Computed values

crystal	symmetry	case	method	remark	substitutional energy [eV]
Pd4Ag3Cu	C2/m	Hg on the Ag site (next to 4 Ag and 8 Pd), 1 in every 12 substituted	TM	doubtful: it includes the strain energy of another functional's geometry	-0.4
double perovskite MgLa2GeO6	-	Si on the Ge site, 1 in every 4 substituted	r2SCAN	-	-3.1